Simulation summary

| formula | symmetry | case | theory | remark | result |
|---|---|---|---|---|---|
| Li2CaZrAs4 | P4mm | - | PET-OMAD-S (machine-learned potential) | - | stiffness matrix element C44 42.37 GPa; isotropic Poisson ratio (VRH) 0.278 |
| Ni<sub>4</sub>CuAl<sub>3</sub>(110) slab | P4/mmm, tetragonal | 10.2 Å thick layer | mBEEF | doubtful: it includes the strain energy of another functional's geometry | γ<sub>surf</sub> 1.8 J/m2 |
| CoAlSi | F-43m | - | DFT (LDA) | - | near-Fermi-level density of states (DOS, window half-width ≈ 0.4 eV) 0.659 states/eV per atom |
| FeAl<sub>6</sub>Si<sub>2</sub> | P-62m, hexagonal | Ga<sub>Si</sub>, site fraction 1/6 | r2SCAN+SOC | - | near-Fermi-level density of states (DOS, window half-width ≈ 0.4 eV) 0.360 states/eV per atom |